Calculated properties

formula & case & functional & remark & result \\
\hline
pristine tetragonal SrTiO$_{3}$(001) with TiO$_{2}$ termination & etch step ClF3(g) → Cl (on 2 O) + 3 F (each on 1 Ti) (ClF3 breaking its Cl-F bond), 1.21 nm² surface cell & r2SCAN+rVV10 & not checked against measurements & adsorption energy before reaction (negative if bound) -2.37 eV; reaction energy (from the separated reactants to the product) -5.54 eV \\
a-Si$_{3}$N$_{4}$ with 4.3 NH$_{2}$/nm² and 4.3 NH/nm² & etch step (*N)2(*NH)Si(OH) + H2O(g) → (*N)(*NH)Si(OH)2 + *NH (H2O breaking the Si-N back bond (to *N)), Si site with initial bond lengths Si-O 1.64 Å and Si-N 1.71, 1.79, 1.86 Å, breaking the 1.86 Å bond, 1.16 nm² cell & RPBE//r2SCAN+rVV10 & not checked against measurements; one patch of a glass that a learned potential made; one site of one small amorphous model; the surface is metastable, as it has a lower form & adsorption energy before reaction (negative if bound) -0.36 eV \\